First-principles data

With r²SCAN+rVV10, we obtain for a free-standing (111) slab of polar orthorhombic (Pca21) ZrO2 with 2 cation layers (polar axis ∥ c, double-sided H2O adsorption at 4 per 46 Å² per face) (remark: not checked against measurements; includes the effect of the field from its faces' net charge) a slab energy in excess of the bulk crystal and free H2O at 0 K, divided by the total area of both surfaces of -0.277 J m-2 and a relative energy ΔE taking the bulk m-phase (P21/c) and isolated H2O at 0 K as zero of -163.3 meV per cation.
Calculations on a freestanding Hf0.5Zr0.5O2 membrane with (001) faces and 2 cation layers, derived from the monoclinic P21/c polymorph (alternating planes of hafnium and zirconium, lateral lattice allowed to relax, areas as originally cut, pristine surfaces) with r²SCAN on r²SCAN+rVV10 geometries (remark: not checked against measurements; the film left that phase as it relaxed, and what it became depends on the search) yield a slab energy in excess of the bulk crystal divided by the total area of both surfaces of 0.852 J m-2, an energy above the bulk monoclinic (P21/c) polymorph of 708.0 meV per cation and a magnitude of the vacuum-level step across the film of 0.00 eV.
Calculations on a free-standing HfO2 slab (parent phase: tetragonal P42/nmc, orientation: (001), cation layers: 6) (indexed to lattice parameters 3.6, 3.6 and 5.2 Å, both faces N-substituted, each with 1 × (2 N for 3 O) per 25 Å² cell) with PBEsol on r²SCAN+rVV10 geometries (remark: not checked against measurements; the film left that phase as it relaxed, and what it became depends on the search) yield an area-normalized excess energy ΔE/2A (average of both faces, relative to the crystal and free NH3 and H2O at 0 K) of 4.354 J m-2, a formation energy relative to bulk monoclinic P21/c and gas-phase NH3 and H2O at 0 K of 1286.3 meV per cation, a substitution energy relative to the bare film per 3 O replaced with 2 N, with NH3 as reactant and H2O as product (negative if favourable) of 4.618 eV and a magnitude of the vacuum-level step across the film of 0.00 eV.
With r²SCAN on r²SCAN+rVV10 geometries, we obtain for an unsupported 2-cation-layer slab model of the brookite TiO2 (010) surface (Miller indices referred to a 9.2 × 5.4 × 5.1 Å cell, clean surface) (remark: not checked against measurements; the film left that phase as it relaxed, and what it became depends on the search) a slab energy in excess of the bulk crystal divided by the total area of both surfaces of 0.917 J m-2 and a magnitude of the vacuum-level step across the film of 0.00 eV.